Crystal & Space group & Functional & Calculated minimum vertical band gap [eV] \\
\hline
rhombohedral C1 Cu1 N1 Se1 & R3m & GGA-PBEsol & 2.047 \\